DFT results

Formula; Symmetry; System; Method; Remark; Result
Ni3Zr2Ba2O8; I4/mmm, no. 139; -; DFT-PBE; -; "density of states within about 0.4 eV of the Fermi energy 0.510 states/eV per atom; spin polarisation in the vicinity of the Fermi level -5.55 %"
Cr4NiMgO8; F-43m, no. 216; -; DFT-PBE; doubtful; "density of states within about 0.4 eV of the Fermi energy 0.324 states/eV per atom; spin polarisation in the vicinity of the Fermi level 99.17 %; highest spin magnetic moment among all atomic sites 2.775 Bohr magnetons"
Sr3NbHf2O9; P4/mmm; -; LAK; doubtful; density of states within about 0.4 eV of the Fermi energy 0.159 states/eV per atom
NbTaO4; Pmmm, no. 47; -1.2% [010] uniaxial strain; DFT-PBEsol; -; "density of states within about 0.4 eV of the Fermi energy 0.441 states/eV per atom; applied uniaxial stress (σ > 0 for tension) -5.452 GPa"